Simulation summary

r²SCAN run on CaYSiO3N (Pnma) finished: V/N = 14 Å3/atom